With HSE06 on r2SCAN geometries, we obtain for a Ga atom (bonded to 4 O; 3.67 Å from the defect) at an O vacancy (charge 0; the missing O was bonded to 3 Ga; nearest metals Ga at 1.5 Å, Ga at 1.6 Å, Ga at 2.1 Å, Ga at 3.6 Å and Ga at 3.7 Å) in amorphous Ga-Zn oxide (Ga:Zn = 5:1) (remark: such values missed their lab check; a learned potential made the glass) a quadrupole coupling C_Q of ⁷¹Ga of 25.7 MHz.

Calculations on a Ga atom (bonded to 6 O at 1.92 to 2.27 Å) in amorphous In-Ga oxide (In:Ga = 1:5) (defect-free, quenched sample 7) with HSE06 on r2SCAN geometries (remark: such values missed their lab check; a learned potential made the glass) yield a quadrupole coupling C_Q of ⁷¹Ga of 18.7 MHz.

With DFT (r2SCAN), we obtain for a Ga atom (bonded to 4 O; 3.34 Å from the defect) at interstitial H (charge -1; as H on metal; nearest metals Ga at 1.7 Å, Zn at 1.9 Å, Zn at 2.6 Å, Ga at 3.1 Å and Ga at 3.3 Å) in amorphous In-Ga-Zn oxide (In:Ga:Zn = 1:4:1) (remark: such values missed their lab check; a learned potential made the glass; usually not the lowest form at this charge) a quadrupole coupling C_Q of ⁷¹Ga of 10.5 MHz and a field-gradient asymmetry η of 0.47.

Calculations on a Ga atom (bonded to 4 O; 3.85 Å from the defect) at an O vacancy holding one H (charge +1; as H on metal; the missing O was bonded to 3 In and 1 Ga; nearest metals Ga at 1.9 Å, In at 2.1 Å, In at 2.3 Å, In at 2.7 Å and In at 3.6 Å) in a-In-Ga-O (cation ratio In:Ga = 1:2) with LAK on r2SCAN geometries (remark: such values missed their lab check; a learned potential made the glass; the sign means little, as η is near 1) yield a quadrupole coupling C_Q of ⁷¹Ga of -14.4 MHz.